formula	space group	method	result
Mg7In	P-6m2	r²SCAN	closest Mg–Mg contact distance 3.15 Å; shortest Mg–In bond length 3.16 Å
CoGaAl	Pnma	r²SCAN	shear modulus 68.6 GPa; tensile modulus 172 GPa; transverse contraction ratio 0.25; crystal density 5.87 g/cm3; K 112 GPa; universal anisotropy index A^U 0.53
Li4SrAs2	R-3m	r²SCAN shifted to the HSE06 gap	refractive index perpendicular to the c axis at 589 nm 3.05; index of refraction along c at a wavelength of 589 nm 3.35
YbMn2Sb2	P-3m1	r²SCAN+rVV10	Yb 5d partial density of states at the Fermi level per eV per Yb atom 0.12; Yb 4f partial density of states at the Fermi level per eV per Yb atom 0.28; Mn 3d partial density of states at the Fermi level per eV per Mn atom 0.11; Sb 5s partial density of states at the Fermi level per eV per Sb atom 0.001; Sb 5p partial density of states at the Fermi level per eV per Sb atom 0.028
Y6AmO12	R-3	r²SCAN shifted to the HSE06 gap	n∞ 2.09; electronic contribution to the dielectric constant 4.37; refractive index n (λ = 589 nm) 2.31; optical birefringence (λ → ∞) 0.067; birefringence Δn at 589 nm 0.081; photon energy at which the direct absorption coefficient reaches 1 μm⁻¹ 2.09 eV
Tl2CuRhBr6	Fm-3m	r²SCAN+rVV10	average QTAIM charge of Tl 0.74 e; average QTAIM charge of Cu 0.73 e; average QTAIM charge of Rh 0.69 e; average QTAIM charge of Br -0.48 e
TaHS	P-3m1	r²SCAN+rVV10	CIE L* 67; a* 1; b* -2; C* (CIELAB color) 2
Ce2Ni3BeSi4	P-4m2	r²SCAN	calculated VBM–CBM gap 0.00 eV
ZnCo3O7	R-3	r²SCAN+U	average QTAIM charge of Zn 1.41 e; average QTAIM charge of Co 1.68 e; average QTAIM charge of O -0.92 e
BaV2O6	P21/c	r²SCAN	average Bader volume of Ba 23.8 Å3; average Bader volume of V 6.8 Å3; average Bader volume of O 13.8 Å3
La2YHfP4	P2/m	r²SCAN	real part ε1 of the complex permittivity for 633 nm light 9.9; ε″(633 nm) 8.3
BaPtSi3	I4mm	r²SCAN	shortest Pt–Si bond length 2.46 Å; shortest Ba–Si bond length 3.31 Å
ThCr2Si2-type SmCo2P2	-	r²SCAN	resistivity–mean free path product along the worst axis 18.7 ×10⁻¹⁶ Ω m²
USbN	P4/nmm	r²SCAN	DOS at EF with SOC 1.05 per eV per atom
La2ZnAl	Pmm2	r²SCAN	free-carrier plasma energy without interband screening 2.79 eV; minimum Drude plasma frequency over polarization directions 2.14 eV; energy of the lowest plasmon mode 12.15 eV; Q_LSP (−ε′/ε″) at 633 nm 0.24; solar absorptance of an opaque sample 38 %; luminous transmittance T_lum for a 10 nm thin film 19 %
SrAgTe2	I4/mmm	r²SCAN+rVV10	bare plasma frequency ωpl 4.40 eV; vF,rms 14.1 ×10⁵ m/s; resistivity–mean free path product (ρλ) 35.8 ×10⁻¹⁶ Ω m²; lowest plasma frequency ωp 0.08 eV; ωp,max 5.38 eV; figure of merit ρλ along the optimal transport axis 23.9 ×10⁻¹⁶ Ω m²